First-principles data

crystal	symmetry	method	result	lab value
orthorhombic Gd3GaO6	No. 36	Boltzmann equation in r2SCAN	off-diagonal share of the lattice thermal conductivity at 300 K from r2SCAN Boltzmann transport 7.07 %; mean phonon Γ/ω at 300 K (r2SCAN BTE) 2.02 %	-
orthorhombic AlSiCN	No. 26	Boltzmann equation in r2SCAN	off-diagonal share of the lattice thermal conductivity at 300 K from r2SCAN Boltzmann transport 0.80 %; ratio of largest to smallest principal lattice thermal conductivity at 300 K from the phonon Boltzmann equation at the r²SCAN level 1.44; lattice thermal conductivity along the least conductive direction at 300 K (r2SCAN) 194.6 W m⁻¹ K⁻¹; mean phonon Γ/ω at 300 K (r2SCAN BTE) 0.17 %; isotropic average of the lattice thermal conductivity tensor at 300 K (Boltzmann transport, r2SCAN meta-GGA) 233.49 W m⁻¹ K⁻¹	-
orthorhombic GeTe	No. 62	Boltzmann equation in r2SCAN+D4	off-diagonal share of the lattice thermal conductivity at 300 K from r2SCAN Boltzmann transport 2.02 %; isotropic average of the lattice thermal conductivity tensor at 300 K (Boltzmann transport, r2SCAN meta-GGA) 3.02 W m⁻¹ K⁻¹; mean relative phonon linewidth at 300 K (dispersion-corrected r2SCAN) 1.1 %; vdW-corrected r2SCAN phonon thermal conductivity κ_ph in the direction of poorest heat conduction at 300 K 0.87 W m⁻¹ K⁻¹; ratio of largest to smallest principal lattice thermal conductivity at 300 K from the phonon Boltzmann equation at the r²SCAN level 6.83	GeTe (R3m): thermal conductivity = 5.9 W/(m K)
monoclinic GeSiSe3	No. 12	Boltzmann equation in r2SCAN+rVV10	off-diagonal share of the lattice thermal conductivity at 300 K from r2SCAN Boltzmann transport 2.00 %; ratio of largest to smallest principal lattice thermal conductivity at 300 K from the phonon Boltzmann equation at the r²SCAN level 12.67; worst-direction phonon thermal conductivity k_ph at 300 K (Boltzmann transport, r2SCAN) 0.79 W m⁻¹ K⁻¹; mean phonon Γ/ω at 300 K (r2SCAN BTE) 1.10 %; isotropic average of the lattice thermal conductivity tensor at 300 K (Boltzmann transport, r2SCAN meta-GGA) 4.73 W m⁻¹ K⁻¹	-
orthorhombic MoTe2	No. 31	Boltzmann equation in r2SCAN+rVV10	off-diagonal share of the lattice thermal conductivity at 300 K from r2SCAN Boltzmann transport 0.74 %; mean phonon Γ/ω at 300 K (r2SCAN BTE) 0.97 %	-
orthorhombic perovskite AgNbO3	No. 57	Boltzmann equation in r2SCAN	off-diagonal share of the lattice thermal conductivity at 300 K from r2SCAN Boltzmann transport 37.22 %; ratio of largest to smallest principal lattice thermal conductivity at 300 K from the phonon Boltzmann equation at the r²SCAN level 1.91; lattice thermal conductivity along the least conductive direction at 300 K (r2SCAN) 2.10 W m⁻¹ K⁻¹; mean phonon Γ/ω at 300 K (r2SCAN BTE) 4.80 %; isotropic average of the lattice thermal conductivity tensor at 300 K (Boltzmann transport, r2SCAN meta-GGA) 2.80 W m⁻¹ K⁻¹	-
monoclinic GdSiBO5	No. 14	Boltzmann equation in r2SCAN	off-diagonal share of the lattice thermal conductivity at 300 K from r2SCAN Boltzmann transport 6.84 %; mean phonon Γ/ω at 300 K (r2SCAN BTE) 1.20 %	-
Sc4C3	I-43d	Boltzmann equation in r2SCAN	off-diagonal share of the lattice thermal conductivity at 300 K from r2SCAN Boltzmann transport 7.31 %; ratio of largest to smallest principal lattice thermal conductivity at 300 K from the phonon Boltzmann equation at the r²SCAN level 1.00; worst-direction phonon thermal conductivity k_ph at 300 K (Boltzmann transport, r2SCAN) 10.56 W m⁻¹ K⁻¹; mean phonon Γ/ω at 300 K (r2SCAN BTE) 1.03 %; isotropic average of the lattice thermal conductivity tensor at 300 K (Boltzmann transport, r2SCAN meta-GGA) 10.56 W m⁻¹ K⁻¹	-